DFT results

Cu (Fm-3m), solute Sn on the (111) surface, unreconstructed, with the A step (close-packed, with a square microfacet), on the vicinal (557) surface with terraces 12.4 Å wide, one Sn per 7.6 Å of step, with Sn as an adatom on the terrace, in an fcc hollow | DFT-PBEsol (remark: converged only to about 0.04 eV) | WF shift vs. the pristine surface -0.16 eV